When the ligand transfer O* + Hacnac → O-H* + acnac* (acnac = 4-iminopent-2-en-2-olate), which hands acnac to a top Hf atom (originally bonded to 6 O) on clean m-HfO₂(1̄11) (simulation cell with a 1.31 nm² cross-section parallel to the surface) is calculated with r²SCAN+rVV10, the O-Hf distance at the transition state (a bond that the reaction forms) is 2.18 Å, the H-O distance at the transition state (a bond that the reaction forms) is 1.29 Å, the H-N distance at the transition state (a bond that the reaction breaks) is 1.23 Å and the lower bound on the transition state's imaginary frequency is 841 cm-1.
When the ligand transfer F* + Sn(acac)2 → acac* + SnF(acac), which hands acac to a top Hf atom (originally bonded to 6 F) on amorphous HfOF2 (1.39 nm² cell) is calculated with r²SCAN+rVV10 (remark: one site of one small amorphous model), the O-Hf distance at the transition state (a bond that the reaction forms) is 2.17 Å, the Sn-F distance at the transition state (a bond that the reaction forms) is 3.13 Å, the Sn-O distance at the transition state (a bond that the reaction breaks, shorter of two) is 2.31 Å, the Sn-O distance at the transition state (a bond that the reaction breaks, longer of two) is 2.37 Å, the F-Hf distance at the transition state (a bond that the reaction breaks) is 1.91 Å and the lower bound on the transition state's imaginary frequency is 53 cm-1.